{"formula": "YbMn₂Pb₂", "sg": "I4/mmm", "xc": "MS-B86bl", "remark": "not the ground state; doubtful: it relaxed to a cell whose proportions differ from the given one's by over 8%", "E_form [eV/atom]": -0.04}
{"formula": "La₂SmAg", "sg": "I4/mmm", "xc": "DFT (PBEsol)", "remark": "not the ground state", "total magnetic moment per atom [μB/atom]": 1.60}
{"formula": "CeFeSi", "sg": "P4/nmm", "xc": "DFT (PBEsol)", "maximum atom-resolved spin moment [μ_B]": 0.185}
{"formula": "CaIn₂Te₄", "sg": "I422", "xc": "MS-B86bl", "V/N [Å3/atom]": 35.0}